Calculated properties

compound, symmetry, system, theory, average DOS within approximately ±0.4 eV of the Fermi level [states/eV per atom]
tetragonal titanium trialuminide (TiAl3), "I4/mmm, tetragonal", "La replacing Ti (site 2 of 2), 25% La", r2SCAN meta-GGA, 0.406
monoclinic TiMo3S2Se6, "Cm, monoclinic", "P replacing S (next to 1 Mo and 2 Ti), 1 in 4", HSE06+D3(BJ), 0.224